First-principles data

N occupying the oxygen site in underdense a-InGaZnO4 (ρ = 5.53 g cm⁻³), original local environment of the O site: 1 Zn at 1.82 Å, 1 Ga at 1.90 Å, 2 In at 2.21 and 2.49 Å by DD-PBE0 (remark: a learned potential made the glass; not checked against measurements, and a related check on crystals missed; one site in one model) => Ec − ε(+/-) 2.01 eV, ε(+/-) − Ev 1.51 eV